Simulation summary

Crystal  Case  Method  Remark  Smallest-magnitude principal value of the ²⁷Al hyperfine tensor [MHz]  Aluminum-27 A-tensor principal value ranked second by magnitude [MHz]  Principal ²⁷Al hyperfine coupling of largest magnitude [MHz]
w-aluminum nitride  Ge–O complex (Ge_Al–O_N), charge -1, spin 1/2, about C1 symmetry, nucleus: Al with 4 N at 1.88 to 1.90 Å, 5.15 Å from the atom with the most spin  HSE  this charge is never the stable one; the isotropic part lacks core polarization  14.7  15.1  17.8
corundum (aluminum oxide)  Hf–vacancy complex (Hf_Al–V_Al), charge -1, spin 1/2, about C1 symmetry, nucleus: Al with 6 O at 1.83 to 1.96 Å, 1.87 Å from the atom with the most spin  HSE  the isotropic part lacks core polarization  -21.9  -25.3  -26.1